DFT results

r2SCAN run on alpha-OSn, tin divacancy (remark: v_Sn–v_Sn(-4) may not be converged) finished: lowest total energy found for defects 4.94 Å apart minus that of the nearest pair in the -4 charge state = 0.05 eV
r2SCAN run on wurtzite GaN in P63mc, B on Ga's site next to Mg on Ga's site finished: lowest total energy found for defects 4.5 Å apart minus that of the nearest pair in the -1 charge state = 0.10 eV